First-principles data

one N atom on free-standing monolayer 1H-WS2 with two S vacancies, one in each face and as close as they can be (where it lands) was studied in r2SCAN+rVV10, where its harmonic wavenumber of the guest with the sheet held still (highest mode) equals 711 cm-1, its harmonic wavenumber of the guest with the sheet held still (2nd highest mode) equals 702 cm-1 and its harmonic wavenumber of the guest with the sheet held still (3rd highest mode) equals 447 cm-1. one C atom on unsupported pristine monolayer MoS$_{2}$ in the 1H phase (where it lands) was studied in r2SCAN+rVV10, where its harmonic wavenumber of the guest with the sheet held still (highest mode) equals 713 cm-1, its harmonic wavenumber of the guest with the sheet held still (2nd highest mode) equals 707 cm-1 and its harmonic wavenumber of the guest with the sheet held still (3rd highest mode) equals 655 cm-1.